Simulation summary

Formula & Space group & System & Functional & Remark & Result \\
\hline
hexagonal AlN & P63mc, no. 186 & cleavage through a sheet of Y on Al sites in the (10-10) plane, WZ phase, Y coverage of the plane 1.62 nm⁻² = 1 per 4 primitive surface cells, cell charge q = 0, interlayer distance at the cut 1.79 Å, both surfaces Al–N terminated & r²SCAN & not checked against measurements & change in unrelaxed cleavage energy per Y atom with respect to the pristine crystal -1.39 eV; peak tensile stress in unrelaxed cleavage 41.5 GPa; peak traction change Δσ_max/σ_max,0 relative to the pure crystal -6.7 % \\
cubic Al & Fm-3m, no. 225 & cleavage through a sheet of Y on Al sites in the (111) plane, 3.63 Y atoms/nm² (1 per 4 primitive surface cells), charge-neutral supercell, cleaved between atomic layers 2.30 Å apart & PBEsol on rescaled r²SCAN geometries & not checked against measurements & change in unrelaxed cleavage energy per Y atom with respect to the pristine crystal 0.05 eV; ideal cleavage strength (rigid separation, estimated at the opening where the r2SCAN stress peaks) 12.6 GPa; peak traction change Δσ_max/σ_max,0 relative to the pure crystal (estimated at the r²SCAN peak opening) 3.4 % \\